Calculated properties

[PBEsol on r2SCAN geometries] MIM structure with a monoclinic HfO2(010) dielectric and TiN(001) electrodes, interstitial O (4.1 Å into the monoclinic HfO2(010) from the electrode's outer plane; nearest its centre are O at 0.0 Å, Hf at 1.9 Å and Hf at 2.0 Å) in a stack (remark: atoms' shifts narrowly missed their lab check; one small model of the interface; the stack has a lower, rebuilt form; includes a wider rearrangement of the stack; atoms move off their sites): initial-state O 1s binding-energy shift caused by the defect (one atom 2.8 Å from the defect's centre, the highest in value of 3 sorts there) = 0.52 eV, initial-state O 1s binding-energy shift caused by the defect (one atom 2.9 Å from the defect's centre) = -0.39 eV, initial-state O 1s binding-energy shift caused by the defect (one atom 3.0 Å from the defect's centre) = -0.82 eV, initial-state O 1s binding-energy shift caused by the defect (one atom 3.3 Å from the defect's centre) = -0.18 eV, initial-state O 1s binding-energy shift caused by the defect (one atom 3.4 Å from the defect's centre) = -0.20 eV, initial-state O 1s binding-energy shift caused by the defect (one atom 3.5 Å from the defect's centre) = -0.21 eV
[PBEsol on HSE06 geometries] Al2O3/In0.5Ga0.5As(001) with the substrate ending in a cation plane, Ga dangling bond (backed by two As and one O) with added OH (charge 0; 0.2 Å into the amorphous Al2O3 from the interface; nearest its centre are O at 0.6 Å, H at 1.0 Å and Ga at 1.4 Å) in a stack (remark: atoms' shifts narrowly missed their lab check; one small model of the interface; the alloy is an ordered stand-in): initial-state O 1s binding-energy shift caused by the defect (one atom 4.0 Å from the defect's centre) = 0.01 eV, initial-state In 3d binding-energy shift caused by the defect (one atom 4.0 Å from the defect's centre) = 0.01 eV, initial-state O 1s binding-energy shift caused by the defect (mean over 2 atoms 4.1 Å from the defect's centre) = 0.01 eV, initial-state Al 2p binding-energy shift caused by the defect (one atom 4.2 Å from the defect's centre) = 0.03 eV, initial-state Al 2p binding-energy shift caused by the defect (one atom 4.3 Å from the defect's centre) = 0.06 eV, initial-state In 3d binding-energy shift caused by the defect (one atom 4.8 Å from the defect's centre) = 0.04 eV